Computed values

GdIr3O6 in C2/m; HSE06, on the structure from r2SCAN; electronic permittivity in HSE06 5.38
NaSbTe2 in Fd-3m; HSE06, on the structure from r2SCAN+rVV10; electronic permittivity in HSE06 13.86
CdO4Sc2 in Pnma; HSE06, on the structure from r2SCAN; electronic permittivity in HSE06 4.37
ReSeTe in F-43m; HSE06, on the structure from r2SCAN+rVV10; electronic permittivity in HSE06 14.85
AsKO7P2 in C2; HSE06, on the structure from r2SCAN; electronic permittivity in HSE06 2.61
ilmenite-type MnNiO3; HSE06, on the structure from r2SCAN+U; electronic permittivity in HSE06 6.47
lithium metaborate in Pbcm; HSE06, on the structure from r2SCAN; electronic permittivity in HSE06 2.52
Au3GdO6 in P-1; HSE06, on the structure from r2SCAN; electronic permittivity in HSE06 5.77